formula, symmetry, functional, pressure derivative of the band gap [meV/GPa], calculated band-gap deformation potential dE_g/d ln V [eV], calculated V(∂Eg^dir/∂V) [eV], bulk modulus under hydrostatic loading [GPa]
SrGa2Sb2O7, R32, r²SCAN, -39.9, 2.31, 1.28, 57.9